DFT results

Q: What does TASK give for oxygen vacancy near the a-HfO2/a-InGa3Zn2O8 interface (3.0 Å into the amorphous HfO2 from interface 2, at a site bonded to 3 Hf) (remark: one site in one model; one charge is only metastable; not converged with the cell's size; a lower structure may be missing; the same calculation in HSE06 missed its lab check)?
A: The thermodynamic transition level ε(+2/+1) relative to the valence band maximum of amorphous InGa3Zn2O8 is 3.37 eV and the thermodynamic transition level ε(+2/0) relative to the valence band maximum of amorphous InGa3Zn2O8 is 3.24 eV.

Task: estimate the HISS result for interstitial O near the a-Al2O3/a-InGa3Zn2O8 interface (6.4 Å into the amorphous InGa3Zn2O8 from interface 2, bonded to 1 O at charge +2, bonded to 1 Ga + 2 In + 1 Zn at charge -2) (remark: one site in one model; the same calculation in HSE06 missed its lab check).
Answer: thermodynamic transition level ε(+2/+1) relative to the valence band maximum of amorphous InGa3Zn2O8 1.28 eV